{"compound": "Si7C3", "space_group": "R3m", "system": "+1.5% biaxial strain in the (0001) plane, other dimensions held", "method": "BLYP", "remark": "doubtful", "E(ε) − E(0) [meV atom⁻¹]": 4.118}
{"compound": "Li2BiAsF12", "space_group": "P-1", "system": "(001) biaxial strain, ε∥ = +1.6%, ε⊥ = 0", "method": "DFT (PBE)", "nearest-neighbor distance averaged over all atoms [Å]": 1.916, "minimum first-shell distance around As [Å]": 1.768, "longest As–neighbour distance in the first coordination sphere [Å]": 1.770}
{"compound": "ordered Ga0.875Al0.125P0.75Sb0.25", "space_group": "Pm", "method": "PBE0", "theoretical minimum direct band gap [eV]": 1.571}
{"compound": "CuBiV2O7", "space_group": "C2", "method": "PET-OMAD-S (machine-learned potential)", "Hill-averaged shear modulus GH [GPa]": 25.73, "modulus of elasticity (Hill average) [GPa]": 67.46}